Calculated properties

formula  symmetry  system  method  minimum Pd–Pd nearest-neighbor distance [angstrom]  closest Pd···Al contact [angstrom]  minimum Al–Al nearest-neighbor distance [angstrom]
aluminum (Al)  Fm$\bar{3}$m  random distribution of Pd on the Al sublattice, 12.0 per 100 lattice sites  DFT-PBEsol  2.86  2.58  2.67